Crystal & Space group & System & Method & Remark & Result \\
\hline
rhombohedral As1 Sb1 Sn1 Zn1 & R3m & (11$\bar{2}$0) surface, 8.5 Å thick film & PBEsol & - & electron affinity 4.4 eV \\
hexagonal RbC$_8$ (rubidium graphite) & P6/mmm & (10$\bar{1}$0) surface, 17.2 Å thick film & PBE & - & mean distance to the nearest neighbour 1.619 Å; distance between the film's outermost nuclei 18.15 Å; shortest distance between two atoms 1.431 Å \\
trigonal Ge3 Sn1 & P3m1 & - & PBEsol & - & volume 26 Å³ per atom \\
orthorhombic Al2 As1 Ga1 P2 & Imm2 & - & PBE+D3(BJ) & - & computed smallest direct gap 1.635 eV \\
GeSi3O8 & P-4 & Sb substituting for Si (site 2 of 2), 1 in 6 & PBEsol & - & net spin moment of the cell 1 μB; largest spin moment on one atom 0.213 μB \\
monoclinic Ge1 O4 Si1 & P2$_1$/c & (010) surface, 8.6 Å thick film & HSE06@PBE & - & computed band gap 4.8 eV \\
NaNbO$_3$ (sodium niobate) & - & (10$\bar{1}$1) thin film, t ≈ 9 Å, outermost O atoms replaced with S & HSE06@PBE & - & computed smallest direct gap 4.320 eV \\
rhombohedral Hf1 Se6 Zr2 & R$\bar{3}$ & two-dimensional (2D) nanosheet, thickness of 4 layers & LDA & - & ionization energy 5.8 eV \\
cubic Hg1 Li1 Mg1 Pd1 & F$\bar{4}$3m & - & PBE & - & volume 17 Å³ per atom \\
2H-copper indium oxide & - & (11$\bar{2}$0) surface, 8.2 Å thick film & LDA & - & electron affinity 4.5 eV \\
monoclinic Br4 Cd1 Fe1 & C2/m & two-dimensional (2D) nanosheet, number of layers: 1 & LDA & - & magnetic moment 0.7 μB per atom \\
hexagonal Co6 Ge6 Ti1 & P6/mmm & (10$\bar{1}$1) surface, 7.6 Å thick film & LDA & doubtful: it includes the strain energy of another functional's geometry & surface energy 2.0 J/m² \\